Simulation summary

Ru5Al6 (C2/m), Zn substituting for Al (13-fold site), 1 in 18 by DFT-r2SCAN => DOS within ~0.4 eV of E_F 0.718 states/eV per atom
hafnium trialuminide (Fmmm) by DFT-PBEsol => DOS within ~0.4 eV of E_F 0.349 states/eV per atom
Sc3Ni4Ge4 (Immm), arsenic atom occupying a germanium lattice site (As_Ge) (9-fold site), 1/12 substitution by DFT-HSE06 => DOS within ~0.4 eV of E_F 0.333 states/eV per atom
SrCa2Au (P4/mmm) by DFT-HSE06 => DOS within ~0.4 eV of E_F 0.750 states/eV per atom
Mo7Ag (P4/mmm) by HSE12s => DOS within ~0.4 eV of E_F 0.673 states/eV per atom
Hf2CoNi (P4/mmm) by DFT-PBEsol => DOS within ~0.4 eV of E_F 0.967 states/eV per atom
Mg8Rh2Au (P-1), neutral interstitial hydrogen atom (H_i), cell size N_atoms = 33 by DFT-r2SCAN => DOS within ~0.4 eV of E_F 0.321 states/eV per atom
NbCo (P2/m) by GAM => DOS within ~0.4 eV of E_F 1.194 states/eV per atom
L12 TiCo3 (Pm-3m), Mn substituting for Ti, 1 in 8 by DFT-PBEsol => DOS within ~0.4 eV of E_F 1.310 states/eV per atom, total magnetization of the cell 0.000 μB, largest on-site spin moment 0.000 μB
La6RhCo (R-3), ruthenium atom occupying a rhodium lattice site (Ru_Rh), 1/4 substitution by DFT-HSE06 => DOS within ~0.4 eV of E_F 0.871 states/eV per atom
CaYNi2As2 (P63/mmc) by DFT-r2SCAN => DOS within ~0.4 eV of E_F 0.502 states/eV per atom
Zr5Ni4Al (P4/m) by OFR2 => DOS within ~0.4 eV of E_F 0.773 states/eV per atom
CoCuIn (Cmcm), gallium atom occupying an indium lattice site (Ga_In), 1/8 substitution by DFT-HSE06 (remark: doubtful: the run may have ended in a false, metastable or unconverged electronic or spin state) => DOS within ~0.4 eV of E_F 0.304 states/eV per atom, spin polarization near the Fermi level -4.99 %, total magnetization of the cell 0.465 μB, largest on-site spin moment 2.120 μB
Ni3AuBi8 (R-3) by DFT-HSE06 => DOS within ~0.4 eV of E_F 0.381 states/eV per atom
Yb2InGe2 (P4/mbm) by DFT-r2SCAN (remark: doubtful: two programs disagree under PBEsol) => DOS within ~0.4 eV of E_F 4.542 states/eV per atom
La2BiO2 (I4/mmm), cerium atom occupying a lanthanum lattice site (Ce_La), 25% Ce doping by DFT-r2SCAN (remark: doubtful: the average over energy may be far from the value at the Fermi level itself, and can even change the other way) => DOS within ~0.4 eV of E_F 1.037 states/eV per atom
La3Pt4Zn4 (Immm) by DFT-r2SCAN => DOS within ~0.4 eV of E_F 0.484 states/eV per atom
Ti2Rh4Ni2B (I4/mmm) by DFT-r2SCAN => DOS within ~0.4 eV of E_F 0.543 states/eV per atom
La2Ni3CuAs4 (P-4m2), gold atom occupying a copper lattice site (Au_Cu), 1/4 substitution by DFT-r2SCAN => DOS within ~0.4 eV of E_F 0.385 states/eV per atom
Zn6InGa8 (R-3) by DFT-PBEsol => DOS within ~0.4 eV of E_F 0.339 states/eV per atom
Ta2Te3, free-standing 2D crystal by v2-sregTM => DOS within ~0.4 eV of E_F 0.445 states/eV per atom
Hf3Sb (P1), arsenic atom occupying an antimony lattice site (As_Sb), 1/8 substitution by DFT-PBEsol => DOS within ~0.4 eV of E_F 0.703 states/eV per atom
Nb3S4 (P63/m) by HSEsol => DOS within ~0.4 eV of E_F 0.295 states/eV per atom
Nb4AlC3 (P63/mmc), Cd substituting for Nb (3-fold site), 12.5% Cd by DFT-HSE06 => DOS within ~0.4 eV of E_F 0.228 states/eV per atom
Ta4AlC3 MAX phase by r2SCAN-L => DOS within ~0.4 eV of E_F 0.327 states/eV per atom
Ru2Co3Ni5 (P3m1) by OFR2 => DOS within ~0.4 eV of E_F 1.227 states/eV per atom, spin polarization near the Fermi level -39.26 %, largest on-site spin moment 1.801 μB
MgScPd4Ga2 (R-3m), neutral scandium-on-palladium antisite (Sc_Pd) (next to 4 Ga, 3 Mg and 1 Sc), cell size N_atoms = 32 by DFT-HSE06 => DOS within ~0.4 eV of E_F 0.379 states/eV per atom
Cu3Au-type Pt3In, arsenic atom occupying an indium lattice site (As_In), 1/8 substitution by r2SCAN+SOC => DOS within ~0.4 eV of E_F 0.582 states/eV per atom
K2Ni4Te3Se (Amm2) by DFT-PBEsol => DOS within ~0.4 eV of E_F 0.863 states/eV per atom, highest Γ-point phonon frequency of the simulation cell 237.5 cm⁻¹
Ti2Sn (P63/mmc) by rMS-RPBEl (remark: doubtful: the average over energy may be far from the value at the Fermi level itself, and can even change the other way) => DOS within ~0.4 eV of E_F 0.838 states/eV per atom
fluorite-type cobalt disilicide, cadmium atom occupying a cobalt lattice site (Cd_Co), 1/16 substitution by BEEF-vdW => DOS within ~0.4 eV of E_F 0.338 states/eV per atom
Cu3Al (P3m1), gallium atom occupying an aluminum lattice site (Ga_Al) (site 1 of 2), 25% Ga doping by DFT (LDA) (remark: doubtful: the k-mesh, or the interpolation on it, may be too coarse) => DOS within ~0.4 eV of E_F 0.297 states/eV per atom